intermetallic Zr2MnPt9 (P4/mmm, #123), neutral carbon interstitial, 24-atom cell by DFT-r2SCAN -> mean density of states in a window of roughly ±0.4 eV centred on E_F 0.326 states/eV per atom, spin polarisation in the vicinity of the Fermi level 4.96 %, net spin magnetic moment per cell 8.82 μB, largest local magnetic moment (spin contribution) 4.369 μB
MnAl (Pm-3m), Re substituting for Mn, 1 in 16 by r2SCAN+rVV10 -> mean density of states in a window of roughly ±0.4 eV centred on E_F 0.506 states/eV per atom, spin polarisation in the vicinity of the Fermi level -36.08 %, net spin magnetic moment per cell 48.6 μB, largest local magnetic moment (spin contribution) 3.473 μB
Ti6O (titanium oxide) (P-31c, #163), carbon-for-oxygen substitution, 1 in 6 by DFT-PBEsol -> mean density of states in a window of roughly ±0.4 eV centred on E_F 0.836 states/eV per atom
V5CAs3 (P63/mcm, #193), manganese-for-vanadium substitution (8-fold site), 1 in 20 by DFT-PBEsol -> mean density of states in a window of roughly ±0.4 eV centred on E_F 0.854 states/eV per atom, spin polarisation in the vicinity of the Fermi level 1.53 %, net spin magnetic moment per cell 3.098 μB, largest local magnetic moment (spin contribution) 2.224 μB
intermetallic Sc6NiGa2 (P-62m, #189), neutral scandium vacancy (14-fold site), 27-atom cell by DFT-PBEsol -> mean density of states in a window of roughly ±0.4 eV centred on E_F 1.242 states/eV per atom, largest local magnetic moment (spin contribution) 0.000 μB
USeTe (Pnma) by DFT (LDA) -> mean density of states in a window of roughly ±0.4 eV centred on E_F 2.230 states/eV per atom, spin polarisation in the vicinity of the Fermi level 91.02 %, largest local magnetic moment (spin contribution) 1.896 μB
Sc5As3 (scandium arsenide) (P63/mcm, #193) by DFT-HSE06 -> mean density of states in a window of roughly ±0.4 eV centred on E_F 0.561 states/eV per atom
Zr3Se2 (zirconium selenide) (I4/mmm, #139), carbon-for-selenium substitution, 10% C by DFT (LDA) -> mean density of states in a window of roughly ±0.4 eV centred on E_F 0.638 states/eV per atom
Ti3Si2 (titanium silicide) (P4/mbm, #127), manganese-for-titanium substitution (4-fold site), 1 in 18 by r2SCAN+rVV10 -> mean density of states in a window of roughly ±0.4 eV centred on E_F 0.703 states/eV per atom, spin polarisation in the vicinity of the Fermi level 2.26 %, net spin magnetic moment per cell 2.13 μB, largest local magnetic moment (spin contribution) 3.567 μB
intermetallic Hf4IrPd (P4/mcc, #124), nickel-for-palladium substitution, 1 in 4 by DFT-r2SCAN -> mean density of states in a window of roughly ±0.4 eV centred on E_F 1.012 states/eV per atom
In5AlN3As3 (Cm) by DFT-r2SCAN -> mean density of states in a window of roughly ±0.4 eV centred on E_F 0.048 states/eV per atom
BaPd2PSb (Fmmm, #69) by DFT (LDA) -> mean density of states in a window of roughly ±0.4 eV centred on E_F 0.449 states/eV per atom
WC-type niobium nitride, chromium-for-niobium substitution, 1 in 18 by DFT-HSE06 -> mean density of states in a window of roughly ±0.4 eV centred on E_F 0.070 states/eV per atom
HfTi4N (P-1) by DFT-PBEsol -> mean density of states in a window of roughly ±0.4 eV centred on E_F 0.940 states/eV per atom
intermetallic HfPd3Ga2 (P-3m1, #164) by DFT-r2SCAN -> mean density of states in a window of roughly ±0.4 eV centred on E_F 0.424 states/eV per atom
TiW2 (Fd-3m), neutral W vacancy, 24-atom cell by LAK -> mean density of states in a window of roughly ±0.4 eV centred on E_F 0.687 states/eV per atom
TiSi2 (titanium disilicide) (P3212, #153), bismuth-for-titanium substitution, 1 in 9 by HSE03+SOC -> mean density of states in a window of roughly ±0.4 eV centred on E_F 0.337 states/eV per atom
L12 TaRh3, tin-for-tantalum substitution, 1 in 8 by OFR2 -> mean density of states in a window of roughly ±0.4 eV centred on E_F 0.647 states/eV per atom
zeta-Cu10Sn3 (P63/m, #176) by WC -> mean density of states in a window of roughly ±0.4 eV centred on E_F 0.223 states/eV per atom
TaNb5S8 (Pm) by rMS-RPBEl -> mean density of states in a window of roughly ±0.4 eV centred on E_F 0.422 states/eV per atom
Zr5Ga3O (P63/mcm), Pb substituting for Zr (17-fold site), 1 in 20 by DFT (LDA) -> mean density of states in a window of roughly ±0.4 eV centred on E_F 0.627 states/eV per atom
Hf2Ta2C3 (R3m), neutral Hf interstitial, 28-atom cell by DFT-r2SCAN (remark: doubtful: the average over energy may be far from the value at the Fermi level itself, and can even change the other way) -> mean density of states in a window of roughly ±0.4 eV centred on E_F 0.396 states/eV per atom
Zn3Ga2Ge3N8 (Cmm2, #35), indium-for-germanium substitution (site 2 of 2), 1 in 6 by DFT-r2SCAN -> mean density of states in a window of roughly ±0.4 eV centred on E_F 0.131 states/eV per atom
YCuSi (yttrium copper silicide) (Pmmm, #47), gallium-for-silicon substitution, 1 in 8 by DFT-r2SCAN -> mean density of states in a window of roughly ±0.4 eV centred on E_F 0.468 states/eV per atom